First-principles data

Calculations on Ge (Fd-3m) (under uniaxial compression along [100], all other stress components relaxed) with r2SCAN yield a d(Ge–Ge) of the most stretched bond at a compressive strain of 22% of 2.455 angstrom.